First-principles data

When an extra Cu atom in amorphous MgSiO3 (charge +1, mean over cells) is calculated with PBEsol on r2SCAN geometries (remark: not checked against measurements; a learned potential made the glass), the E$_m$ (10 Å, from lowest-energy site) is 1.75 eV. When a free-standing (101) film of 4 cation layers cut from polar orthorhombic (Pca21) ZrO2 (polar axis c, with 1 × (OH⁻ added on the positive face and H⁺ added on the negative face) per 37 Å² cell) is calculated with r2SCAN+rVV10 (remark: not checked against measurements), the surface energy per unit area (mean of both faces, relative to the crystal and free H2O at 0 K) is 1.4 J m⁻², the energy with respect to the bulk monoclinic (P21/c) phase and isolated H$_2$O at 0 K is 828.9 meV per cation, the total energy of the corresponding bulk phase relative to the bulk m-phase (P21/c) is 34.8 meV per cation and the reaction energy ΔE per +/− charge pair deposited on the surfaces of the adsorbate-free slab, with H$_2$O as reactant (negative if downhill) is -2.761 eV. We ran RPBE//rev-vdW-DF2 on AlI$_2$* dissociation to AlI* + I* on the CoAl(110) surface exposing both Al and Co (remark: this method puts whole depositions too far uphill; a bond is so stretched that an adsorbate may be little more than its pieces) and found that its reaction energy E$_{rxn}$, non-interacting separate adsorbates is -0.21 eV. When the reaction Ru(chd)(CO)3(g) + 3 O3(g) → Ru(s) + C6H6(g) + 3 CO2(g) + H2(g) + 3 O2(g) (chd: 1,3-cyclohexadiene) is calculated with RPBE//rev-vdW-DF2 (remark: this method missed its lab check, putting depositions too far uphill), the electronic contribution to the reaction energy is -11.46 eV, the ΔG$_{rxn}$ (200 °C, each gas at 1 bar) is -14.02 eV, the ΔG$_{rxn}$ (300 °C, each gas at 1 bar) is -14.52 eV and the ΔG$_{rxn}$ (400 °C, each gas at 1 bar) is -15.01 eV. We ran LAK + Boltzmann transport with a constant mean free path on Hg$_2$AsF$_6$ (C2/m, monoclinic) (structure optimized with r2SCAN, axes chosen so that b > c > a) (remark: the same calculation in r2SCAN missed its lab check; without dispersion, so weakly bound layers or chains may lie too far apart; so anisotropic that a polycrystal's value can lie far from the mean; numerically unsure, as it hardly conducts in one direction) and found that its orientation-averaged normal Hall coefficient at 295 K (low field, negative for n-type conduction) is 27.3 ×10⁻¹⁰ m³/C. We ran r2SCAN+rVV10 on H2S adsorbed on fluorinated α-Al2O3(1-102), with 8.2 terminal F and 8.2 bridging F per nm² (coverage 0.82 per nm², intact) (remark: the surface is metastable, as it has a lower form; a bond of the surface opens) and found that its shortest S_ads–Al_surf bond distance is 2.45 angstrom, its shortest H···F hydrogen-bond distance (adsorbate S-H donor) is 1.88 angstrom and its largest Δr(S–H) upon adsorption is 0.021 angstrom. When the etch step (*O)SiF3 + HF(g) + H2O(g) → *OH + H2O(g) + SiF4(g) (HF breaking the last Si-O back bond, with H2O as the proton's relay; once the site has reacted with 1 HF) on α-quartz SiO$_2$(0001) slab terminated with 9.7 fluorine atoms per nm² (simulation box with 1.44 nm² in-plane area) is calculated with r2SCAN+rVV10 (remark: the saddle covers only a later part of the step; charges from the smooth valence density), the net Bader charge on the Si atom involved in the reaction at the transition state is 3.31 e and the net Bader charge on the F atom involved in the reaction at the transition state is -0.84 e. We ran r2SCAN ΔSCF on a Ga atom (with a share of the trapped electrons; neighbours O at 1.93, 1.94 and 2.05 Å; nearest metal Zn at 2.70 Å; 1.95 Å from the defect) at an O vacancy holding one H (charge -1; as H on metal; the missing O was bonded to 1 In, 2 Ga and 1 Zn; nearest metals Ga at 2.0 Å, Zn at 2.0 Å, Ga at 2.2 Å, In at 2.4 Å and Zn at 3.3 Å) in amorphous InGaZnO4 (remark: not checked against measurements; a learned potential made the glass; it may ionize in a larger cell; metals trap two of the electrons, and in HSE06 such forms are almost never as stable as charge +1; without the cell's charged background, about 0.2 eV higher per unit of positive charge) and found that its XPS chemical shift ΔE$_b$ of the Ga 2p level relative to its mean in the defect-free film is -0.61 eV. When SiH$_4$(ads) on Si-terminated TiSi$_2$(111), C54 phase is calculated with rev-vdW-DF2 (remark: a pose with a barely broken bond is lower; some starts fell apart, so it may be short-lived), the intra-adsorbate Si–H bond length is 1.49 angstrom. When the reaction H2(g) + CH3* → H* + CH4(g) (exchange with a surface group; the molecule's H atom bonds to the surface group's C atom, and the rest of the molecule stays on the surface) at a surface Ga atom on GaN(0001) with co-adsorbed H on surrounding sites (fractional H surface coverage 0.75, Ga-H at a neighbouring site, slab supercell with 1.05 nm² surface area per side) is calculated with transition-state theory on RPBE//r2SCAN+rVV10 (remark: not checked against measurements), the log₁₀ of the rate of crossing the barrier from the gas, per free site, in s⁻¹, at p = 1 Torr and T = 700 °C is -2.6, the log₁₀ of the rate of crossing the barrier from the gas, per free site, in s⁻¹, at p = 1 Torr and T = 900 °C is -1.7 and the log₁₀ of the rate of crossing the barrier from the gas, per free site, in s⁻¹, at p = 1 Torr and T = 1100 °C is -1.0. We ran PBEsol + Boltzmann transport with a constant relaxation time on Sc$_3$NiSi$_3$ (C2/m, monoclinic) (relaxed using the r2SCAN functional, b the shortest axis and c the longest) (remark: the same calculation in r2SCAN missed its lab check on Hall coefficients for a constant mean free path) and found that its orientation-averaged normal Hall coefficient at 295 K (low field, negative for n-type conduction) is 3.66 ×10⁻¹⁰ m³/C. When the gas-phase dissociative ionization e⁻ + AlCl2(SMe) → AlCl(SMe) + Cl⁺ + 2 e⁻ is calculated with PBE0-D3(BJ)//ωB97X-D3(BJ) (remark: not checked against measurements), the thermodynamic threshold energy at 0 K is 17.84 eV. When the Σ11 (110) twist grain boundary in fcc Cu is calculated with r2SCAN + Landauer transport (remark: this method missed its lab check), the areal resistance is 0.222 fΩ m², the ⟨R⟩, average electron reflection probability is 20.7 % and the area-normalised Landauer conductance, G/A is 0.9306 ×10¹⁵ S/m². When the aqueous conversion of [FeCl2(OH)(H2O)]⁻ (distorted tetrahedral, quintet) to [FeCl2(OH)(H2O)2]⁻ (trigonal bipyramidal, quintet) (balanced by liquid water) is calculated with ωB97M-V/SMD//B3LYP-D4 with no outer waters (remark: not checked against measurements), the change in standard Gibbs free energy at 25 °C is 1.2 kJ/mol. We ran r2SCAN+rVV10 on the 180° domain wall on (10-10) in wurtzite Al0.833Mg0.083Hf0.083N (the zigzag inversion boundary IDB*, one random arrangement of 216 sites) and found that its mean Al bond length inside a domain is 1.899 angstrom, its mean Mg bond length inside a domain is 2.053 angstrom, its mean Hf bond length inside a domain is 2.033 angstrom, its average bond length of Al at the domain wall is 1.894 angstrom, its average bond length of Mg at the domain wall is 2.062 angstrom and its average bond length of Hf at the domain wall is 2.064 angstrom. When coherently strained Au on Al(100) (1 ML) is calculated with r2SCAN+rVV10, the work function is 4.84 eV, the d$_{min}$(first layer–Al_sub) is 2.68 angstrom, the magnitude of the Hirshfeld spin population N↑ − N↓ per atom in the top layer is 0.00 μ_B and the surface-layer d-band centre with respect to the Fermi level is -4.85 eV. When polar orthorhombic (Pca21) ZrO2 with Sc on 6.25% of the cation sites and compensating vacancies on 1.56% of the O sites (clamped to the polar phase's (111) plane at +1% biaxial strain, in its own lowest orientation, one quasi-random Zr30Sc2O63 cell) is calculated with LDA (remark: not checked against measurements), the energy referenced to the polar Pca21 film is 0.0 meV per formula unit. When a freestanding HfO$_2$ membrane with (101) faces and 6 cation layers, derived from the tetragonal P42/nmc polymorph (indexed on a 3.6 × 3.6 × 5.2 Å cell, bare, doped with 1 Nb for Hf and 1 N for O per 45 Å² cell, dopants in the second cation layer) is calculated with LDA on r2SCAN+rVV10 geometries (remark: not checked against measurements; the doped film is only metastable), the solution energy (taking up monoclinic NbON and giving off monoclinic HfO2) is 0.525 eV per Nb and the change in the vacuum level difference across the slab relative to the undoped slab (surface closer to the dopants minus surface farther away) is 0.00 eV. We ran ωB97M-V//ωB97X-D3(BJ) on gaseous Mo(OSiF(OSiH3)2)Cl4 and found that its ground-state spin multiplicity (2S+1) is 2. When acetic acid adsorbed on a free sheet of graphene (coverage 0.77 × 10¹⁴ cm⁻², molecular state) is calculated with RPBE-D3//r2SCAN+rVV10, the E$_{slab}$+ads − E$_{slab}$ − E$_{ads}$,free is -0.28 eV. When a free-standing (11-20) film of 4 cation layers cut from hexagonal (P-3m1) La2O3 (indexed on a 3.9 × 3.9 × 6.1 Å cell, bare) is calculated with r2SCAN+rVV10 (remark: not checked against measurements), the mid-film cation–anion polar displacement (in-plane magnitude) is 0.107 angstrom and the abs. OOP polar displacement, cations vs. anions, film center is 0.000 angstrom. We ran RPBE//rev-vdW-DF2 on the reaction Ti(CH3CH(CH2)CH3)(N(CH3)2)2Cl* → Ti(CH3C(CH2)CH3)(N(CH3)2)2Cl* + H* on Al-terminated γ-TiAl(110) (remark: this method puts whole depositions too far uphill) and found that its reaction energy E$_{rxn}$, non-interacting separate adsorbates is 0.40 eV. We ran r2SCAN+rVV10 on S-substitutional Au in freestanding ML 1T-HfS$_2$ (remark: depends on the cell's size; a lower bound, as the guest's own compounds aren't counted; not checked against measurements) and found that its neutral defect formation energy (Hf-rich, Au from fcc Au) is 0.47 eV and its neutral defect formation energy (S-rich, Au from fcc Au) is 3.07 eV. When substitutional Li on the Mg site in periclase (magnesium oxide) (N$_{defect}$ = 1e20 cm^-3, charge state -1, free-carrier scattering omitted) is calculated with HSE06 (partly with r2SCAN force constants) + T-matrix and Boltzmann transport (remark: the same calculation in r2SCAN missed its lab check on dopants that give free carriers), the average mass-only phonon-defect scattering rate at 2 THz is 0.044 ns⁻¹, the average mass-only phonon-defect scattering rate at 3 THz is 0.22 ns⁻¹, the average mass-only phonon-defect scattering rate at 4 THz is 0.67 ns⁻¹, the average mass-only phonon-defect scattering rate at 6 THz is 3.2 ns⁻¹, the average mass-only phonon-defect scattering rate at 8 THz is 11 ns⁻¹ and the average mass-only phonon-defect scattering rate at 12 THz is 18 ns⁻¹. We ran r²SCAN on Al at the Cu(111)/B1-TaN(111) CSL interface (Ta termination) (area per solute 0.72 nm², supercell with 13:9 surface cells, rotation angle 13.9°, in-plane strains in TaN of -2.3% and -2.3%) (remark: not checked against measurements; an idealized interface, with no sites tried inside the TaN; the partner has distorted; the conductor would break within itself first) and found that its ΔE$_{seg}$ (free surface) for a solute moving from a bulk Cu substitutional site onto the Cu fracture surface, negative if bound is -0.17 eV. We ran LC-ωPBE-D3(BJ)/SMD//B3LYP-D4 on the reaction Si(CH$_3$)(OSiH$_3$)$_3$ + H$_2$SO$_4$ → Si(CH$_3$)(OSiH$_3$)$_2$(OS(O)$_2$(OH)) + SiH$_3$(OH) in aqueous solution (undissociated species, c = 1 mol/L, pure H2O as implicit solvent only) (remark: checked against only a few measurements) and found that its ΔG$_{rxn}$ at 25 °C is 14.2 kJ/mol. We ran harmonic transition-state theory on optB88-vdW//rev-vdW-DF2 on MoO$_2$Cl$_2$* → MoOCl$_2$* + O* on Mo(110) precovered with 5.3 Cl/nm² (slab area 1.12 × 10⁻¹⁴ cm² per cell) (remark: the same calculation in rev-vdW-DF2 missed its lab check on clean surfaces' barriers; the layer rearranges into a higher form than its reference, and a lower one may exist; an adsorbed state may be short-lived; it may split as it lands; may be too fast, as any rise to the separated fragments isn't counted) and found that its log₁₀ of the forward rate constant k$_f$ (s⁻¹) at 200 °C is 10.0, its log₁₀ of the forward rate constant k$_f$ (s⁻¹) at 300 °C is 10.4 and its log₁₀ of the forward rate constant k$_f$ (s⁻¹) at 400 °C is 10.8. We ran r2SCAN molecular dynamics on the recoil ejection of Cl from the surface of (100)-oriented TiN with 8.4 × 10¹⁴ chlorine atoms/cm² added to its bare surface (Cl knocked outward at 0° to the surface normal, no atom higher, 1 Cl-Ti bond to the substrate, 0.71 nm² supercell at 0 K) (remark: not checked against measurements) and found that its estimated outward kinetic energy of the ejected Cl atom after a recoil of 3.678 eV is 0.04 eV, its estimated outward kinetic energy of the ejected Cl atom after a recoil of 3.88 eV is 0.25 eV and its estimated outward kinetic energy of the ejected Cl atom after a recoil of 5.308 eV is 1.62 eV. When substitutional La on the Ti site in rutile titanium dioxide (optimal growth conditions for doping, La at -8.51 eV and Ti at -7.76 eV on a chemical-potential scale where the pure elements are 0) is calculated with r2SCAN with HSE06 band edges (remark: not converged with the cell's size; not checked against measurements), the formation energy in the +1 charge state with the Fermi level at the valence band maximum is 3.28 eV, the formation energy in the -1 charge state with the Fermi level at the valence band maximum is 4.85 eV and the defect formation enthalpy with the Fermi energy at midgap is 3.17 eV. When an Al atom (in C4H10Al; bonded to 2 C, and to 2 O of the surface) of the adsorbed product of the step O-H* + AlEt3 → O-AlEt2* + C2H6 on hydroxylated m-HfO$_2$(-111) with terminal and bridging OH coverages of 2.3 and 2.3 nm⁻² (adsorbate coverage of 0.76 per nm²) is calculated with PBEsol ΔSCF on r2SCAN+rVV10 geometries (remark: not checked against measurements; the product may have lower forms), the Al 2p3/2 CLS (reference: Al coordinated to 3 C in a free Et3Al molecule) is -1.23 eV. We ran LAK on r2SCAN geometries on a Zn atom (bonded to 4 O at 1.93 to 2.05 Å) (the lower in coupling of 2 such) in amorphous In-Ga-Zn-O (In:Ga:Zn = 1:3:2) (melt-quench model no. 2, without defects) (remark: such values missed their lab check; a learned potential made the glass) and found that its zinc-67 quadrupolar coupling C_Q is -20.4 MHz. We ran HSE06 on r2SCAN geometries on a Ga atom (bonded to 4 O; 2.94 Å from the defect) at interstitial H (charge -1; as a hydroxyl; nearest metals Ga at 2.4 Å, In at 2.5 Å, In at 2.8 Å, Ga at 2.9 Å and Ga at 3.0 Å) in amorphous In-Ga-O with In:Ga = 1:2 (remark: such values missed their lab check; a learned potential made the glass; it may ionize in a larger cell; metals trap two of the electrons, and in HSE06 such forms are almost never as stable as charge +1) and found that its ⁷¹Ga quadrupolar coupling constant C_Q is 11.0 MHz.